First-principles data

At the r2SCAN level, AlBi2S4I in C2/m shows an E_onset (α = 10 μm⁻¹) of 2.651 eV, a reflectance at 589 nm of 30.93 %, a 589 nm refractive index of 3.505, an extinction coefficient k at 589 nm of 0.079, a 193 nm refractive index of 1.366 and an extinction coefficient k at 193 nm of 1.382.

At the r2SCAN level, AgPd3 in Cmmm shows a transverse acoustic velocity vT in polycrystalline form of 2.116 km/s and an elastic-constant Debye temperature TD of 284.5 K.